Simulation summary

- PdTa₂Si (space group I4/mcm, no. 140): PBE total magnetic moment per atom 0.00 μB per atom